* Ca2SnGeTe4 [Pm], start: r²SCAN, carriers: holes: G0W0 from r2SCAN G₀W₀ quasiparticle hole mass in the direction of smallest mass 0.12 m_0, G0W0 hole effective mass along the heaviest direction 0.50 m_0, assured hole DOS mass mdh from single-shot GW 0.23 m_0, Nv*K* (holes, G_0W_0) 1.2, assured hole complexity factor (G0W0) 1.1
* cubic potassium metatantalate, carriers: electrons: HSE06 with spin-orbit coupling where it matters, over all directions effective mass of electrons 0.47 m_0; vs experimental value: electron mass 0.8 m_e (perovskite, density-of-states, Seebeck coefficient)
* Sc3SiB5 [#155], spin-orbit: if heavy: r2SCAN minimum over directions of the phonon-limited resistivity ρ at 300 K (r2SCAN, with SOC correction if any) 8.26 μΩ cm, ratio of worst-direction to best-direction resistivity in r2SCAN, after any SOC correction 1.23, phonon contribution to the electrical resistivity at 77 K (Ziman formula) 0.30 μΩ cm, r2SCAN phonon-limited temperature coefficient of resistivity α at 300 K with any correction for spin-orbit coupling 0.514 % per K, r2SCAN Drude scattering time τ of electrons at 300 K, including any SOC correction 18.8 fs, ħω_p (r2SCAN, incl. any SOC correction) 5.44 eV
* Sn3Ta2O6 [#193]: r2SCAN+rVV10 bulk modulus K 91 GPa
* ordered Ba0.25Sr0.75MnO3 [#166]: r2SCAN volume 11.1 Å3/atom
* Be6Al6C3Se5S4 [P1]: r2SCAN bulk modulus K 97 GPa
* Ag6ZnBe2Si3Se12 [#82]: r2SCAN formation energy -0.48 eV atom⁻¹
* Mn3CoNi2 [#164], (11-20) slab: r2SCAN E_surf 2.38 J/m2
* pyrite-type CdSe2 [Pa-3]: r2SCAN+rVV10 volume 24.4 Å3/atom
* Cs4MgZn5Te8 [P-42m]: r2SCAN formation energy -0.91 eV atom⁻¹
* ScTiH4 [#166], start: r²SCAN: G0W0 from r2SCAN inelastic lifetime τ of 2 eV electrons in the G0W0 approximation 2.8 fs, G0W0 electron inelastic scattering length at 2 eV 0.8 nm, G0W0 hole lifetime at 2 eV 2.6 fs, inelastic scattering length of holes at 2 eV in the G0W0 approximation 1.2 nm, G0W0 electron inelastic scattering length at 5 eV 0.2 nm
* Pt5Zn4Ga [Cmmm], (111) surface: r2SCAN+rVV10 E_surf 1.91 J/m2
* Ge4SiTe5 [R3m], temperature: 300: r2SCAN+rVV10 highest principal lattice thermal conductivity (LTC) at 300 K from an r2SCAN phonon BTE calculation 3.47 W/mK, mean κ_lat at 300 K with no phonon–isotope scattering (r2SCAN phonon BTE) 2.88 W/mK, four-phonon scattering rate of heat-carrying phonons normalized to their total rate at 300 K (Boltzmann equation, r2SCAN functional) 12.1 %, r2SCAN BTE mean free path Λ50 at 50% thermal conductivity accumulation at 300 K 14.9 nm, κL along a at 300 K (BTE, r2SCAN) 3.47 W/mK, κ_lat,b (300 K, BTE, r2SCAN) 3.47 W/mK
* TaMn [#221], (211) slab, no spin: r2SCAN vacuum work function 3.83 eV
* Li3InBi2 [#122]: HSE06 calculated minimum direct band gap 0.51 eV
* PtAu4 [#139]: r2SCAN rms electron velocity at the Fermi level 9.86 10⁵ m/s, plasma frequency along the a axis 7.07 eV, ħω_p,b 7.07 eV, plasma energy along the c direction 7.40 eV
* ScNiH3 [Cmcm]: r2SCAN formation energy -0.52 eV atom⁻¹
* La6Y5ScO18 [#14]: HSE06 calculated VBM–CBM gap 6.11 eV
* In2AlN3 [#9]: r2SCANh, of the electrons alone, at long wavelengths birefringence 0.024, refractive index 2.423
* MgSnAsP [#24]: r2SCAN formation energy -0.41 eV atom⁻¹
* Ba3LaZr2Ti2N8 [#6]: r2SCAN+rVV10 shear modulus 45 GPa, modulus of elasticity in tension 121 GPa
* Sn3SbTe2 [#71], (105) slab: r2SCAN+rVV10 vacuum work function 4.51 eV
* OsMo2Te4 [#2]: r2SCAN+rVV10 density ρ 8.33 g/cm3, formation energy with respect to competing phases -23 meV/atom, atomization energy per atom 4.61 eV atom⁻¹
* osmium tetraboride [#137]: r2SCAN bulk modulus K 341 GPa